Calculated properties

Sc2RuPt3Si4 (scandium ruthenium platinum silicide) (P-4m2) was studied in r2SCAN meta-GGA, where its density of electronic states at εF equals 0.32 per eV per atom.

Er3CoSi3 (erbium cobalt silicide) (C2/m) was studied in HSE06 hybrid DFT (remark: 4f levels left out), where its calculated band gap equals 0.0 eV.

S (Cc) was studied in r²SCAN+rVV10, where its electron DOS effective mass equals 2.6 m0, its effective density of states for electrons at T = 300 K equals 1.1e+20 cm⁻³, its energy separation between the two lowest conduction bands equals 0.41 eV, its mh equals 1.7 m0, its DOS effective mass m*_DOS (holes) equals 2.9 m0 and its valence band effective density of states Nv at 300 K equals 1.3e+20 cm⁻³.

the Y-Ru-Cd compound Y4RuCd (F-43m) was studied in r2SCAN meta-GGA, where its compression modulus equals 61 GPa.

MnPd3Au2 (Cmmm) was studied in r2SCAN meta-GGA, where its Mn spin moment magnitude (with SOC) equals 4.27 μB, its Pd spin moment magnitude (with SOC) equals 0.16 μB and its total spin magnetization with SOC equals 4.92 μB per formula unit.

Within r2SCAN meta-GGA, Sc4PtCu2Ag (R-3m) is found to have a per-atom electron population of the occupied Sc(3d) states of 1.9, a Sc 3d-band center vs. EF (occupied states) of -2.11 eV, a per-atom electron population of the occupied Pt(5d) states of 9.0, a Pt 5d-band center vs. EF (occupied states) of -4.00 eV, a per-atom electron population of the occupied Cu(3d) states of 9.7 and a Cu 3d-band center vs. EF (occupied states) of -3.16 eV.

Ag3OsBr2F6 (C2/m) was studied in r2SCAN meta-GGA, where its per-atom electron population of the occupied F(2p) states equals 5.5 and its centre of gravity of the occupied F 2p states with respect to the top of the valence band equals -5.13 eV.

the Zn-Ga-Al compound ZnGa5Al6 (C2/m) was studied in r2SCAN meta-GGA (remark: metallic, and in good metals electrons carry most of the heat), where its Pugh's ratio B/G equals 5.07, its speed of longitudinal sound waves equals 4.43 km/s, its sound velocity vT (shear mode) equals 1.75 km/s, its mean sound velocity vm equals 1.98 km/s, its T_Debye equals 233 K and its minimum lattice thermal conductivity κ_min equals 0.69 W/(m K).

Ca4Pd3Ga (Pmm2) was studied in r2SCAN meta-GGA, where its interband part of Im ε(ω) at a photon energy of 0.5 eV equals 66, its interband part of Im ε(ω) at a photon energy of 0.75 eV equals 47, its interband part of Im ε(ω) at a photon energy of 1 eV equals 28, its interband part of Im ε(ω) at a photon energy of 1.25 eV equals 20, its interband part of Im ε(ω) at a photon energy of 1.5 eV equals 19 and its interband part of Im ε(ω) at a photon energy of 2 eV equals 13.

Within r2SCAN meta-GGA, potassium hexafluoroosmate(V) (KOsF6) (R-3) is found to have a mean Os spin moment together with the spin it induces in its surroundings of 3 μB.

Within r2SCAN meta-GGA, Ba2BiIrO6 (barium bismuth iridium oxide) (Fm-3m) is found to have an interband part of Im ε(ω) at a photon energy of 0.5 eV of 2.1, an interband part of Im ε(ω) at a photon energy of 0.75 eV of 0.70, an interband part of Im ε(ω) at a photon energy of 1 eV of 0.64, an interband part of Im ε(ω) at a photon energy of 1.25 eV of 0.55, an interband part of Im ε(ω) at a photon energy of 1.5 eV of 0.39 and an interband part of Im ε(ω) at a photon energy of 2 eV of 0.30.

Within r²SCAN+rVV10 shifted to the HSE06 gap, FrZnBr3 (francium zinc bromide) (C2/m) is found to have a refractive index for 589 nm light polarised at an angle of 39° to the a-axis of 1.79, a refractive index along the b axis at 589 nm of 1.83 and a n(589 nm) at 39° from c of 1.83.

Within r2SCAN meta-GGA, LaNi5Al7 (Imm2) is found to have a Drude plasma energy ħΩ_p of 2.30 eV, an rms band velocity at the Fermi level of 3.05 ×10⁵ m/s, a ρ0λ product of 32.9 ×10⁻¹⁶ Ω m², a ħω_p,min of 1.75 eV, a Drude plasma energy (maximum over directions) of 3.06 eV and a ρλ product along the best axis of 20.8 ×10⁻¹⁶ Ω m².

TlGaNpBr6 (thallium gallium neptunium bromide) (P4_2nm) was studied in r²SCAN+U, where its calculated direct band gap equals 1.19 eV and its calculated band gap including spin-orbit coupling equals 1.13 eV.

Zr3Rh2IrGa3 (P-62m) was studied in r2SCAN meta-GGA, where its C_abs/V of a small sphere in water (400–700 nm) equals 10 μm²/μm³ and its C_abs/V of a small sphere in water (700–1350 nm) equals 6.0 μm²/μm³.

ordered ScI0.5Br1.5 (C2/m) was studied in r²SCAN+rVV10, where its hole effective mass along b equals 1.9 m0 and its hole effective mass mh* at 3° to the [101] axis equals 4.1 m0.

Within r2SCAN meta-GGA, the Sc-Ag compound Sc5Ag (Cm) is found to have an average Ag Bader charge of -2.19 e.

Within HSE06 hybrid DFT, Rb2Co2PaO6 (rubidium cobalt protactinium oxide) (Cm) is found to have a highest Co on-site moment magnitude within atom-centered spheres of 2.80 μB and a highest O on-site moment magnitude within atom-centered spheres of 0.26 μB.

Co3AuSb12 (cobalt gold antimonide) (R-3) was studied in r²SCAN+rVV10, where its ⟨V_Bader⟩(Co) equals 13.8 Å^3, its ⟨V_Bader⟩(Au) equals 23.7 Å^3 and its ⟨V_Bader⟩(Sb) equals 26.8 Å^3.

Within r²SCAN+rVV10, C2O2N2Br2 (P2_12_12_1) is found to have a hole effective mass along [100] of 2.3 m0, a hole effective mass along b of 3.5 m0 and a m*h,∥c of 9.9 m0.

Within r2SCAN meta-GGA, the Ba-Zn-Al-Sn compound Ba2Zn4AlSn3 (P-4m2) is found to have a volume of 25 Å3/atom.

Within r2SCAN meta-GGA, PrGeSi (Imma) is found to have a stiffness coefficient c44 of 9.9 GPa, a stiffness coefficient c55 of 18.1 GPa and a stiffness coefficient c66 of 52.9 GPa.

La3Ni6Sb5 (lanthanum nickel antimonide) (Pmmn) was studied in r2SCAN meta-GGA, where its La 5d partial density of states at the Fermi level per eV per La atom equals 0.58, its La 4f partial density of states at the Fermi level per eV per La atom equals 0.093, its Ni 3d partial density of states at the Fermi level per eV per Ni atom equals 0.74, its Sb 5s partial density of states at the Fermi level per eV per Sb atom equals 0.021 and its Sb 5p partial density of states at the Fermi level per eV per Sb atom equals 0.38.

Within r2SCAN meta-GGA, RbF2 (rubidium fluoride) (I4/mmm) is found to have a ⟨V_Bader⟩(Rb) of 24.6 Å^3 and a ⟨V_Bader⟩(F) of 16.6 Å^3.